Task: estimate the r2SCAN+rVV10 result for a single Pb adatom on Au(100).
Answer: dTS(ad–Au), shortest, lowest-barrier hop 2.68 Å, saddle-point height over the outermost atom of the clean surface, lowest-energy hopping path 2.10 Å, QTAIM (Bader) charge at the saddle point of the lowest-barrier hop 0.70 e and adatom spin moment magnitude (Hirshfeld) at the lowest-barrier hopping saddle point 0.00 μB

Task: estimate the HSE06-D3(BJ)//r2SCAN+rVV10 with a ωB97M-V cluster correction result for the reaction O-AlMe2* + Me2NNH2 → O-AlMe(NHNMe2)* + CH4 (co-reactant's ligand exchange; following O-H* + AlMe3 → O-AlMe2* + CH4; the grafted Al is bonded to one O and one OH of the surface) on OH-terminated α-cristobalite SiO2(101) with 4.9 OH nm⁻² as single silanols (1.63 nm² cell) (remark: r2SCAN+rVV10 missed its lab check on barriers).
Answer: activation energy Ea measured from the adsorbed state 0.99 eV, relative energy of the TS (separated reactants = 0) -0.15 eV and reverse activation barrier Ea,r with respect to the adsorbed products 0.74 eV

Task: estimate the PBEsol on r2SCAN geometries result for K on Ni's site in Ni2Si (Pnma) (the lowest of the inequivalent sites) (remark: not checked against measurements).
Answer: defect formation energy of dissolved K, chemical potentials fixed by bulk K and bulk Ni 6.31 eV

Task: estimate the RPBE//rev-vdW-DF2 result for Co(CO)3 adsorbed on the Si-terminated CoSi2(111) surface pre-covered by 5.4 N nm⁻² (1.12 nm² cell) (remark: the same calculation in rev-vdW-DF2 missed its lab check on clean surfaces; the surface itself rearranges; the layer has a lower arrangement that the search missed; may include a further rebuilding of the surface; the layer is metastable).
Answer: formation energy (reference phases: Co(s), CH4(g), H2O(g), H2(g)) 4.81 eV